Computed values

Crystal	Space group	Case	Theory	Remark	Result
Fe₃PbSb₂	P-6m2	-	r2SCAN+rVV10	-	density of states within about 0.2 eV of the Fermi energy 0.470 states/eV per atom; spin polarization near the Fermi level -29.18 %; highest spin moment of any atom 2.861 Bohr magnetons
CaNPdSi	P4/nmm	-	DFT (LDA)	doubtful: the k-mesh, or the interpolation on it, may be too coarse	density of states within about 0.2 eV of the Fermi energy 0.164 states/eV per atom
Cu₂GaLaTi	I-4m2	same cell size and shape as LaTiIr₂Ga	HISS	-	density of states within about 0.2 eV of the Fermi energy 0.478 states/eV per atom
CGaSc₃	P6₃/mmc	same cell size and shape as Sc₃GaO	DFT-PBEsol	doubtful	density of states within about 0.2 eV of the Fermi energy 0.379 states/eV per atom